DFT results

| Compound | Symmetry | Functional | Volume [Å³/atom] |
|---|---|---|---|
| monoclinic CsHSe₃ | P2₁, monoclinic | WC | 29.8 |